vacuum-separated Hf₀.₅Zr₀.₅O₂ (-111) slab containing 6 cation layers and constructed from the monoclinic structure (space group P21/c), Hf and Zr in alternate planes, with 2 H2O taken up on each face, doped with 2 N for O and 1 O vacancy per 44 Å² cell, dopants in the middle layers by r²SCAN on r²SCAN+rVV10 geometries (remark: not checked against measurements) => solution energy with NH₃ consumed and H₂O released 3.231 eV per N
gaseous ScCl3(py)⁺, doublet, cation of: trichloro(pyridine)scandium by ωB97X-D3(BJ) => θ_max(Cl–Sc–N) 111 °
an intermediate of the gas-phase ligand exchange Ni(CH2CHCH2)2 + SiH3N(CH3)2 → Ni(CH2CHCH2)(N(CH3)2) + SiH3CH2CHCH2, singlet, with both the old and the new bonds by ωB97M-V//ωB97X-D3(BJ) (remark: not checked against measurements) => 298 K enthalpy referenced to the isolated reactants 56.5 kJ mol⁻¹
zinc-blende CdTe, defect pair of a vacant tellurium site and a phosphorus atom occupying a tellurium lattice site, charge +1 by DFT (r2SCAN) (remark: such values missed their lab check, which had only other elements) => initial-state Cd 3d core-level binding energy shift relative to the pristine crystal for an atom 2.0 Å from the defect center 0.28 eV, initial-state Cd 3d core-level binding-energy shift relative to the perfect crystal, averaged over 2 atoms 3.4 Å from the defect center -0.04 eV, initial-state Te 3d core-level binding-energy shift relative to the perfect crystal, averaged over 2 atoms 4.0 Å from the defect center 0.29 eV, initial-state Cd 3d core-level binding-energy shift relative to the perfect crystal, averaged over 2 atoms 4.2 Å from the defect center 0.64 eV, initial-state Cd 3d core-level binding energy shift relative to the pristine crystal for an atom 4.7 Å from the defect center -0.12 eV, initial-state Te 3d core-level binding energy shift relative to the pristine crystal for an atom 5.2 Å from the defect center 0.12 eV